- MnAl (space group Pm3̄m, no. 221), +1% (110) biaxial strain, out-of-plane dimension fixed: GGA-PBEsol density of states within about 0.2 eV of the Fermi energy 1.051 states/eV per atom, average Fermi velocity 2.578 10⁵ m/s, spin polarization near EF -80.54 %, largest on-site spin moment 1.841 μ_B, E(ε) − E(0) 2.919 meV/atom, average in-plane stress (σxx + σyy)/2 (tensile > 0) 3.679 GPa; vs measured: unstrained MnAl (τ, P4/mmm): ordered moment 1.94 μB (for Mn)
- TiMnIrNi (space group P4₂/mmc, no. 131): r²SCAN density of states within about 0.2 eV of the Fermi energy 0.480 states/eV per atom, spin polarization near EF -79.08 %, polycrystalline shear modulus in the Voigt-Reuss-Hill approximation 87.12 GPa, E_VRH 227.8 GPa, elastic stiffness constant C11 274.4 GPa, elastic stiffness constant C12 129.3 GPa